Task: estimate the r2SCAN+rVV10 result for WBe2C2 (P63/mmc).
Answer: formation energy per atom -0.2 eV atom⁻¹

Task: estimate the r2SCAN result for tetragonal CeCoGa5 (#123).
Answer: formation energy per atom -0.4 eV atom⁻¹

Q: What does r2SCAN give for tetragonal LiCu2NbS4 (#82)?
A: The formation energy per atom is -0.9 eV atom⁻¹.

Q: What does r2SCAN give for orthorhombic Ca2CoNiSi6 (#38)?
A: The formation energy per atom is -0.5 eV atom⁻¹.

Task: estimate the r2SCANh result for monoclinic yttrium oxytungstate (#13).
Answer: formation energy per atom -3.3 eV atom⁻¹
In experiments on it, the formation enthalpy is -2929 kJ/mol, or -3.373 eV/atom.

Task: estimate the r2SCAN result for Tm4SiC2 (Cmcm).
Answer: formation energy per atom -0.6 eV atom⁻¹

Q: What does r2SCAN+U give for monoclinic Ca2CoMnO6 (#14)?
A: The formation energy per atom is -2.2 eV atom⁻¹.

Task: estimate the r2SCAN result for UO2 (Cmce).
Answer: formation energy per atom -3.7 eV atom⁻¹
As measured, UO2 (uraninite, Fm-3m) has a formation enthalpy of -1085 kJ/mol (298.15 K, combustion calorimetry).

Task: estimate the HSE06 result for rhombohedral AlCr(BO3)2 (#148).
Answer: formation energy per atom -2.6 eV atom⁻¹

Q: What does HSE06 give for rhombohedral RbInO2 (#166)?
A: The formation energy per atom is -1.5 eV atom⁻¹.

Task: estimate the r2SCAN result for W4CoNiB4 (Pmmm).
Answer: formation energy per atom -0.4 eV atom⁻¹

Q: What does PBE give for Fe2ZrO3F4 (Pmna)?
A: The formation energy per atom is -2.3 eV atom⁻¹.